ZrTaIr2 (P4/mmm, tetragonal), neutral Ir vacancy, 32-atom cell / r2SCAN meta-GGA / mean outward displacement of first-shell atoms from the defect site: -0.020 Å / largest host-atom relaxation distance: 0.246 Å
Ti3Al (I4/mmm), neutral Ti vacancy (site 1 of 2), 36-atom cell / r2SCAN meta-GGA / mean outward displacement of first-shell atoms from the defect site: 0.015 Å / largest host-atom relaxation distance: 0.040 Å
Y2Ir3PdGa4 (P-4m2, tetragonal), neutral Pd antisite on the Ir site (4-fold site), 30-atom cell / r2SCAN meta-GGA / mean outward displacement of first-shell atoms from the defect site: 0.029 Å / largest host-atom relaxation distance: 0.070 Å
Na2TlSbI6 (R3, rhombohedral), neutral I vacancy (site 2 of 2), 30-atom cell / r2SCAN meta-GGA / mean outward displacement of first-shell atoms from the defect site: -0.003 Å / largest host-atom relaxation distance: 0.333 Å
alpha-cristobalite GeO2 (P41212), neutral Ge vacancy, 24-atom cell / HSE06 hybrid DFT / mean outward displacement of first-shell atoms from the defect site: -0.387 Å / largest host-atom relaxation distance: 0.704 Å
Ni3Ge (P63/mmc, hexagonal), neutral Ni antisite on the Ge site, 24-atom cell / r2SCAN meta-GGA / mean outward displacement of first-shell atoms from the defect site: -0.011 Å / largest host-atom relaxation distance: 0.032 Å
Hg3Zn5S4Se4 (Pm, monoclinic), neutral Hg antisite on the Zn site (site 2 of 5), 32-atom cell / r2SCAN meta-GGA / mean outward displacement of first-shell atoms from the defect site: 0.184 Å / largest host-atom relaxation distance: 0.209 Å
Ga6Al2P5As3 (Pm, monoclinic), neutral Ga vacancy (site 3 of 6), 32-atom cell / r2SCAN meta-GGA / mean outward displacement of first-shell atoms from the defect site: -0.075 Å / largest host-atom relaxation distance: 0.242 Å
Mn3Sn2S2 (R-3m, rhombohedral), neutral S vacancy, 28-atom cell / GGA-PBEsol / mean outward displacement of first-shell atoms from the defect site: -0.029 Å / largest host-atom relaxation distance: 0.147 Å
K2SnSeTe (P-1, triclinic), neutral K vacancy (6-fold site), 30-atom cell / r2SCAN meta-GGA / mean outward displacement of first-shell atoms from the defect site: 0.040 Å / largest host-atom relaxation distance: 0.162 Å
W2B3 (Imm2), neutral W vacancy (8-fold site), 25-atom cell / r2SCAN meta-GGA / mean outward displacement of first-shell atoms from the defect site: -0.069 Å / largest host-atom relaxation distance: 0.157 Å
LaRhGa6 (P4/mmm, tetragonal), neutral Rh vacancy, 32-atom cell / r2SCAN meta-GGA / mean outward displacement of first-shell atoms from the defect site: -0.070 Å / largest host-atom relaxation distance: 0.070 Å